Calculated properties

We ran PBEsol on HSE06 geometries on Mn replacing Zn (Mn_Zn) in ZnO (charge +2, spin 3/2, about Cs symmetry, nucleus: Mn with 4 O at 1.77 to 1.82 Å, part of the defect and with the most spin) (remark: not checked against measurements) and found that its ⁵⁵Mn NQCC (eQV_zz/h) is 68.5 MHz.